dmap adsorbed on Al/Cu-terminated η2-CuAl(001) (axes b < c < a), dmap: 1-dimethylamino-2-propoxide | RPBE//rev-vdW-DF2 (remark: the same calculation in rev-vdW-DF2 missed its lab check) | energy of formation from CH<sub>4</sub>(g), H<sub>2</sub>O(g), NH<sub>3</sub>(g) and H<sub>2</sub>(g): 4.57 eV
partially Br-exchanged AlN(10-10) (2.2 NH<sub>2</sub> per nm² replaced by Br), originally with one NH<sub>2</sub> on each top Al and one H on each top N, reaction NH2(surface) + 1/2 Br2(g) → Br(surface) + 1/2 N2(g) + H2(g), A = 0.93 nm² per surface cell | HSE06//r²SCAN+rVV10 (remark: not checked against measurements) | average reaction energy from zero to this coverage: -0.36 eV
•N≡Al2Ga center near the Si<sub>3</sub>N<sub>4</sub> interface with polar Al<sub>0.25</sub>Ga<sub>0.75</sub>N surfaces, 0.8 Å into the Al0.25Ga0.75N from interface 2, the N face, (000-1), of Al0.25Ga0.75N against Si3N4, total charge 0, reaction: N• + H2 → N-H + H | HISS (remark: one path at one site in one model; not checked against measurements) | ΔE(∞), reactants and products each at infinite separation: -0.34 eV
the gas-phase protolysis Sn(CH3)(OH)3 + H2O → Sn(OH)4 + CH4 | ωB97X-D3(BJ) | ΔS‡(298 K, 1 bar) relative to separated reactants on the singlet surface: -165.8 J/(mol K) | ΔZPVE from the separated reactants to the singlet TS: 0.3 kJ/mol
thermal ALD of TiSi<sub>2</sub> on Si/Ti-terminated C54-TiSi<sub>2</sub>(131) (axes a < b < c) from Ti(CH<sub>3</sub>CH(CH<sub>3</sub>)O)4, then Si<sub>2</sub>H<sub>6</sub>, doses: 10 Pa for 2 s then 100 Pa for 10 s, with 5 s purges | a mean-field microkinetic model on optB88-vdW//rev-vdW-DF2 (worse than guessing on published processes) (remark: this model missed its lab check; growth from the precursor alone may be false; the model has no sink for the precursor's carbon, so any that stays limits growth; saturation is unsure, as dense layers rebuild the surface; no growth of TiSi2, with solid SiC favoured; that may be false, as this functional puts deposition too far uphill) | net areal density of Si atoms added per cycle at 100 °C: 0.00 atoms/nm² | net areal density of Ti atoms added per cycle at 100 °C: 0.00 atoms/nm² | net areal density of Si atoms added per cycle at 200 °C: 0.00 atoms/nm² | net areal density of Ti atoms added per cycle at 200 °C: 0.00 atoms/nm² | net areal density of Si atoms added per cycle at 300 °C: 0.00 atoms/nm² | net areal density of Ti atoms added per cycle at 300 °C: 0.00 atoms/nm²
step IrF* + H* ⟶ HF* + Ir* on the Ir(100) slab | harmonic transition-state theory on r²SCAN+rVV10//rev-vdW-DF2 (remark: the same calculation in rev-vdW-DF2 missed its lab check on barriers; the saddle is only one stage's, and another may be higher; DFT didn't follow the whole path) | base-10 logarithm of the per-site forward rate constant in s⁻¹ at 200 °C and unit coverages: -3.3 | base-10 logarithm of the per-site forward rate constant in s⁻¹ at 300 °C and unit coverages: -0.3 | base-10 logarithm of the per-site forward rate constant in s⁻¹ at 400 °C and unit coverages: 1.8 | lg(k<sub>rev</sub>/s⁻¹) at 300 °C, site-normalised, unit coverages: 12.7
the transition state of the gas-phase protolysis Ni(CH2CHCH2)Cp + CH3CH2OH → Ni(CH3CH2O)Cp + CH3CHCH2, singlet path | ωB97X-D3(BJ) (remark: spin-contaminated) | length of the Ni-C bond being cleaved: 2.06 Å | Mayer bond order for the Ni-C bond being cleaved: 0.96 | length of the H-O bond being cleaved: 1.25 Å | Mayer bond order for the H-O bond being cleaved: 0.37 | distance between the Ni and O atoms of the bond being made: 1.89 Å | Mayer bond index for the forming Ni-O bond: 0.58
hexagonal La<sub>2</sub>O<sub>3</sub>, tantalum interstitial (Ta<sub>i</sub>) | HSE06 hybrid DFT | nearest-neighbor Ta-O distance (charge state 0): 2.26 Å | nearest-neighbor Ta-O distance (charge state -1): 2.28 Å
P42/nmc tetragonal Hf<sub>0.5</sub>Zr<sub>0.5</sub>O<sub>2</sub>, Sc on 12.5% of cation sites, compensating O vacancies on 3.12% of O sites, epitaxially strained to the (111) plane of the polar phase at +2% biaxial strain, in its own lowest-energy orientation, single Hf<sub>14</sub>Zr<sub>14</sub>Sc<sub>4</sub>O<sub>62</sub> SQS | HSE06 on r²SCAN+rVV10 geometries (remark: the same calculation in r2SCAN+rVV10 missed its lab check; the polar phase is strongly distorted; the tetragonal cell is distorted, and is tetragonal only on average) | energy above the polar Pca2_1 film: -13.4 meV per formula unit
O vacancy near the o-Hf<sub>0.5</sub>Zr<sub>0.5</sub>O<sub>2</sub>(100)/a-Al<sub>2</sub>O<sub>3</sub> interface, 5.9 Å into the orthorhombic Hf0.5Zr0.5O2 from interface 1, at a site bonded to 1 Hf + 2 Zr, Fermi level at the VBM of orthorhombic Hf0.5Zr0.5O2, against O2 molecules | HSE06 hybrid DFT (remark: one site in one model; not checked against measurements) | defect formation energy in charge state +1: 2.24 eV | defect formation energy in charge state 0: 6.37 eV | defect formation energy in charge state -1: 11.46 eV | defect formation energy in charge state -2: 16.44 eV
gaseous Pt(cod)I2, cod: 1,5-cyclooctadiene | ωB97X-D3(BJ) | dipole moment μ: 8.47 D
β-Si3N4(0001) with 6.0 NH2 and 6.0 NH per nm², reaction N-H* + N-SiHCl2* → (N)2SiHCl* + HCl (later ligand exchange; following N-H* + SiHCl3 → N-SiHCl2* + HCl; the grafted Si is bonded to one NH of the surface), 1.50 nm² cell | rev-vdW-DF2//r²SCAN+rVV10 (remark: r2SCAN+rVV10 missed its lab check on barriers; a higher saddle may lie on the way; the saddle covers only a later part of the step; the saddle covers only part of the step) | ΔE‡_rev (adsorbed products): 0.29 eV
V_O defect in the interface region of GeO<sub>2</sub> on Ge(001), within a-GeO<sub>2</sub>, 1.9 Å beyond interface 1, first shell of 2 Ge | TASK (remark: one site in one model; shallow levels aren't counted) | q for all E<sub>F</sub> within the Ge band gap: 0.00 e
TaN (P-62m, #189), iridium diffusing by the vacancy mechanism, substitutional on the Ta site, paired with V_Ta | r2SCAN meta-GGA (remark: this method missed its lab check; may not be converged with the cell's size) | activation energy of diffusion at a fixed vacancy concentration: 3.44 eV
P3̅m1 HfS<sub>2</sub> with Cl at 6.2×10²⁰ cm⁻³ on 2.08% of S sites, periodically doped bulk layered solid, neutral dopants, cell held at the pristine r2SCAN+rVV10 size and shape, no spin-orbit interaction | LAK on r²SCAN+rVV10 geometries (remark: the same calculation in HSE06 missed its lab check) | rigid-band electron optical effective mass of the undoped host at equal carrier density: 0.730 mₑ | unscreened plasma energy E<sub>p</sub> for an equal density of conduction electrons in the frozen band structure of the undoped crystal: 1.08 eV
cubic Y<sub>2</sub>O<sub>3</sub> (Ia-3, #206), calcium–hafnium defect pair (Ca<sub>Y</sub>–Hf<sub>Y</sub>), charge -1, spin 1/2, on the Y site with 6 O at a mean 2.28 Å and the Y site with 6 O at a mean 2.28 Å, about C1 symmetry, nucleus: O with 4 Y at 2.21 to 2.28 Å, 4.16 Å from the atom with the most spin | r²SCAN on HSE06 geometries | ¹⁷O NQCC: -0.91 MHz | Voronoi atomic spin population ρ: 0.061 electrons